First-principles data

| formula | symmetry | functional | energy of mixing ΔE_mix (reference states: SnS₂ and HfS₂, both in space group Fd3̄m) [meV per atom] |
|---|---|---|---|
| HfSnS4 | Imma | WC | 60.55 |